We ran r²SCAN+rVV10 on Ge substituting for Ti in C15 TiCo2 [Fd-3m] (25% Ge) and found that its average DOS within approximately ±0.4 eV of the Fermi level is 1.307 states/eV per atom. When the point defect I$_{\mathrm{Te}}$ in Sc$_{7}$Te [No. 63] (1 in every 4 substituted) is calculated with LDA, the average DOS within approximately ±0.4 eV of the Fermi level is 1.357 states/eV per atom. We ran r²SCAN+SOC on the point defect Al$_{\mathrm{Si}}$ (site 1 of 6) in SnSi$_{6}$C$_{4}$Ge$_{3}$ [No. 1] (1 in every 18 substituted) and found that its average DOS within approximately ±0.4 eV of the Fermi level is 0.101 states/eV per atom. We ran vdW-DF2 on a neutral Pd vacancy in SrPdZnGa [R3m] (32-atom cell) and found that its average DOS within approximately ±0.4 eV of the Fermi level is 0.514 states/eV per atom. We ran HISS on the point defect Al$_{\mathrm{Co}}$ in D019 Co$_{3}$W (1 in every 18 substituted) and found that its average DOS within approximately ±0.4 eV of the Fermi level is 0.394 states/eV per atom, its spin polarization near E$_{F}$ is 19.85 %, its M$_{tot}$ per cell is 29.43 Bohr magnetons and its largest on-site spin moment is 1.908 Bohr magnetons. When WC-type molybdenum mononitride [No. 187] is calculated with BEEF-vdW, the average DOS within approximately ±0.4 eV of the Fermi level is 0.577 states/eV per atom. We ran HISS+SOC on Pd$_{2}$BaP$_{4}$ [No. 139] and found that its average DOS within approximately ±0.4 eV of the Fermi level is 0.138 states/eV per atom. When a neutral Rh-on-Ga antisite in Sc3Rh2PdGa3 [P31m] (27-atom cell) is calculated with SCAN, the average DOS within approximately ±0.4 eV of the Fermi level is 0.585 states/eV per atom. We ran LDA on a neutral W vacancy in WZn6 [Fm-3m] (28-atom cell) and found that its average DOS within approximately ±0.4 eV of the Fermi level is 0.284 states/eV per atom. We ran r²SCAN on the point defect Hf$_{\mathrm{Nb}}$ in niobium(II) sulfide (NbS) [No. 156] (1 in every 18 substituted) and found that its average DOS within approximately ±0.4 eV of the Fermi level is 0.574 states/eV per atom. When the neutral point defect Vac$_{\mathrm{O}}$ (3-fold site) in CuNiLi$_{2}$O$_{4}$ [No. 10] (32-atom supercell) is calculated with PBEsol, the average DOS within approximately ±0.4 eV of the Fermi level is 0.251 states/eV per atom, the spin polarization near E$_{F}$ is -12.33 % and the largest on-site spin moment is 0.588 Bohr magnetons. When SrTa2Nb2O6 [P4/mmm] is calculated with HSE06, the average DOS within approximately ±0.4 eV of the Fermi level is 0.142 states/eV per atom. When the point defect As$_{\mathrm{P}}$ in Hf$_{2}$PSe [No. 160] (25% As doping) is calculated with HSE06, the average DOS within approximately ±0.4 eV of the Fermi level is 0.486 states/eV per atom. We ran OFR2 on the point defect Si$_{\mathrm{Ge}}$ (next to 6 Pd and 3 Sc) in PdScGe [No. 157] (1 in every 9 substituted) and found that its average DOS within approximately ±0.4 eV of the Fermi level is 0.531 states/eV per atom. We ran TASK on the point defect P$_{\mathrm{B}}$ in β-tungsten monoboride [No. 63] (25% P doping) and found that its average DOS within approximately ±0.4 eV of the Fermi level is 0.375 states/eV per atom. We ran r²SCAN on a neutral Li interstitial in SnSi4Ge5 [R3m] (30-atom cell) (remark: doubtful) and found that its average DOS within approximately ±0.4 eV of the Fermi level is 0.198 states/eV per atom. We ran r²SCAN on BaAu2GaGe [I-4m2] and found that its average DOS within approximately ±0.4 eV of the Fermi level is 0.444 states/eV per atom. When the neutral point defect Vac$_{\mathrm{Zr}}$ (15-fold site) in AlZr$_{3}$O [No. 63] (30-atom supercell) is calculated with r²SCAN+SOC, the average DOS within approximately ±0.4 eV of the Fermi level is 0.609 states/eV per atom. When the neutral point defect Al$_{\mathrm{Pt}}$ (site 1 of 2) in Al$_{10}$Cu$_{2}$Pt$_{3}$ [No. 12] (45-atom supercell) is calculated with HSE06, the average DOS within approximately ±0.4 eV of the Fermi level is 0.290 states/eV per atom. When the neutral point defect Cu$_{\mathrm{Al}}$ in Al$_{2}$CuMo$_{5}$ [No. 115] (32-atom supercell) is calculated with PBEsol, the average DOS within approximately ±0.4 eV of the Fermi level is 0.655 states/eV per atom. We ran PBEsol on the neutral point defect Vac$_{\mathrm{Au}}$ in AuInBaGe$_{2}$ [No. 107] (25-atom supercell) and found that its average DOS within approximately ±0.4 eV of the Fermi level is 0.396 states/eV per atom. We ran MS2 on ordered Fe$_{3}$Si$_{0.75}$Ge$_{0.25}$ [No. 221] (remark: doubtful: the cells may be in different spin or electronic states, so their differences needn't come from the stated change) and found that its average DOS within approximately ±0.4 eV of the Fermi level is 0.772 states/eV per atom, its spin polarization near E$_{F}$ is 58.48 % and its mixing energy relative to Fe$_{3}$Ge and Fe$_{3}$Si in the Fm$\bar{3}$m structure is 2.033 meV/atom. When the point defect Si$_{\mathrm{C}}$ (next to 2 Mo, 1 Ti and 3 Zr) in MoTiZr$_{2}$C$_{4}$ [No. 2] (1 in every 16 substituted) is calculated with HSE06, the average DOS within approximately ±0.4 eV of the Fermi level is 0.214 states/eV per atom. When the neutral point defect Pt$_{\mathrm{Ga}}$ in GaPt$_{6}$Nb [No. 123] (32-atom supercell) is calculated with r²SCAN, the average DOS within approximately ±0.4 eV of the Fermi level is 0.511 states/eV per atom.